DFT results

At the PET-OMat-S (machine-learned potential) level, tetragonal SbSc$_4$Te$_4$ (I4/m, #87) shows a volume of 27.9 A^3/atom.